First-principles data

RhCu$_2$Al$_2$ (P3m1) by AM05 → electronic density of states near the Fermi level (within about 0.2 eV) 0.424 states/eV per atom
ordered GeSSe$_{0.5}$Te$_{0.5}$ (P3m1) by vdW-DF3-opt2 → electronic density of states near the Fermi level (within about 0.2 eV) 0.405 states/eV per atom
phi-AgIn2 (I4/mcm), -1% biaxial strain in the (001) plane by DFT (r2SCAN) → electronic density of states near the Fermi level (within about 0.2 eV) 0.368 states/eV per atom, mean in-plane stress σ$_∥$ (positive = tensile) -1.147 GPa
Fe$_2$CrCSn (P4/mmm), uniaxial strain ε = +1.5% along [001] by hybrid DFT (HSE06) → electronic density of states near the Fermi level (within about 0.2 eV) 0.326 states/eV per atom, spin polarization near the Fermi level 7.44 %, maximum local spin moment 3.290 Bohr magnetons
CrB$_4$ (Immm), uniaxial strain ε = +1.6% along [100] by DFT-LDA → electronic density of states near the Fermi level (within about 0.2 eV) 0.115 states/eV per atom, strain energy per atom 2.550 meV atom⁻¹, σ$_{uniaxial}$ (tensile > 0) 7.195 GPa
NiSn$_4$ (I4/mmm), under biaxial strain of +1.2% in the (001) plane by hybrid DFT (HSE06) → electronic density of states near the Fermi level (within about 0.2 eV) 0.419 states/eV per atom, strain energy per atom 3.553 meV atom⁻¹, mean in-plane stress σ$_∥$ (positive = tensile) 1.858 GPa
InGaB$_3$Sb$_5$ (Cm) by DFT (PBEsol) → electronic density of states near the Fermi level (within about 0.2 eV) 0.070 states/eV per atom
ordered Hf$_{0.25}$Ti$_{0.75}$N (Pmmm) by DFT-LDA → electronic density of states near the Fermi level (within about 0.2 eV) 0.386 states/eV per atom
ScPt$_2$Cu (I4/mmm) by hybrid DFT (HSE06) → electronic density of states near the Fermi level (within about 0.2 eV) 0.267 states/eV per atom, Fermi-surface average of v$_F$ 7.831 10⁵ m/s
CuZrP$_2$ (P4/nmm) by MS2 (remark: doubtful: the average over energy may be far from the value at the Fermi level itself, and can even change the other way) → electronic density of states near the Fermi level (within about 0.2 eV) 0.318 states/eV per atom
ZrSnSe$_2$Te$_2$ (P3m1), cell parameters taken from ZrTiSe$_2$Te$_2$ by r²SCAN+rVV10 → electronic density of states near the Fermi level (within about 0.2 eV) 0.238 states/eV per atom
PtCu$_3$ (Pm-3m), under biaxial strain of +2.4% in the (001) plane by DFT (r2SCAN) → electronic density of states near the Fermi level (within about 0.2 eV) 0.422 states/eV per atom, Fermi-surface average of v$_F$ 6.235 10⁵ m/s, strain energy per atom 6.261 meV atom⁻¹, mean in-plane stress σ$_∥$ (positive = tensile) 3.140 GPa
Ta6CN2 (P-31m) by WC → electronic density of states near the Fermi level (within about 0.2 eV) 0.324 states/eV per atom
Mo$_3$Nb (Cmcm) by DFT (PBEsol) → electronic density of states near the Fermi level (within about 0.2 eV) 0.469 states/eV per atom, Voigt–Reuss–Hill shear modulus 110.9 GPa, Hill Young's modulus E$_H$ 291.0 GPa, ν$_{VRH}$ 0.311, isotropic aggregate V$_P$ 6.360 km s⁻¹, v$_t$ (polycrystal) 3.329 km s⁻¹
SrCu2GeSi (I4mm) by DFT (PBEsol) → electronic density of states near the Fermi level (within about 0.2 eV) 0.315 states/eV per atom, Voigt–Reuss–Hill shear modulus 52.89 GPa, Hill Young's modulus E$_H$ 132.4 GPa, elastic constant C$_{11}$ 173.3 GPa, elastic constant C$_{12}$ 30.04 GPa, elastic constant C$_{13}$ 59.98 GPa
NbCu$_5$ (F-43m), cell parameters taken from ZrCu$_5$ by WC → electronic density of states near the Fermi level (within about 0.2 eV) 0.535 states/eV per atom